{"compound": "β-tin", "system": "under uniaxial strain of +1.5% in the [110] direction", "method": "r2SCAN", "DOS within ~0.2 eV of E_F [states/eV per atom]": 0.448, "⟨v_F⟩ [10⁵ m/s]": 13.28, "polarization-averaged intraband plasma energy [eV]": 8.996, "ρ_0λ averaged over transport directions [10⁻¹⁶ Ω m²]": 8.763, "strain-induced change in total energy [meV atom⁻¹]": 1.284, "uniaxial tensile stress (negative in compression) [GPa]": 0.887}
{"compound": "ScZrIr2", "space_group": "Fm-3m", "method": "LDA", "DOS within ~0.2 eV of E_F [states/eV per atom]": 0.751, "⟨v_F⟩ [10⁵ m/s]": 4.940}